Simulation summary

formula  symmetry  functional  result
FeO8Pt3  P6_3mc, no. 186  r2SCAN  one-dimensional rms displacement of Fe atoms at 298 K 0.071 angstrom; one-dimensional rms displacement of Pt atoms at 298 K 0.057 angstrom; one-dimensional rms displacement of O atoms at 298 K 0.075 angstrom
Y2Be2FeSi2O10  P21/c  r²SCAN+U  one-dimensional rms displacement of Y atoms at 298 K 0.063 angstrom; one-dimensional rms displacement of Be atoms at 298 K 0.069 angstrom; one-dimensional rms displacement of Fe atoms at 298 K 0.069 angstrom; one-dimensional rms displacement of Si atoms at 298 K 0.056 angstrom; one-dimensional rms displacement of O atoms at 298 K 0.072 angstrom
F3NSr3  Pm-3m, no. 221  r2SCAN  one-dimensional rms displacement of Sr atoms at 298 K 0.092 angstrom; one-dimensional rms displacement of N atoms at 298 K 0.084 angstrom; one-dimensional rms displacement of F atoms at 298 K 0.124 angstrom
CuBr2  C2/m  r²SCAN+rVV10  one-dimensional rms displacement of Cu atoms at 298 K 0.156 angstrom; one-dimensional rms displacement of Br atoms at 298 K 0.144 angstrom
AsCa2I  R-3m, no. 166  r²SCAN+rVV10  one-dimensional rms displacement of Ca atoms at 298 K 0.108 angstrom; one-dimensional rms displacement of As atoms at 298 K 0.100 angstrom; one-dimensional rms displacement of I atoms at 298 K 0.124 angstrom
fairfieldite (Ca2Mn(PO4)2·2H2O)  -  r²SCAN+U  one-dimensional rms displacement of Ca atoms at 298 K 0.086 angstrom; one-dimensional rms displacement of Mn atoms at 298 K 0.090 angstrom; one-dimensional rms displacement of H atoms at 298 K 0.149 angstrom; one-dimensional rms displacement of P atoms at 298 K 0.072 angstrom; one-dimensional rms displacement of O atoms at 298 K 0.094 angstrom
BiO3Y  R-3, no. 148  r2SCAN  one-dimensional rms displacement of Y atoms at 298 K 0.077 angstrom; one-dimensional rms displacement of Bi atoms at 298 K 0.087 angstrom; one-dimensional rms displacement of O atoms at 298 K 0.099 angstrom
Sr2SiO4  Fddd  r2SCAN  one-dimensional rms displacement of Sr atoms at 298 K 0.095 angstrom; one-dimensional rms displacement of Si atoms at 298 K 0.082 angstrom; one-dimensional rms displacement of O atoms at 298 K 0.106 angstrom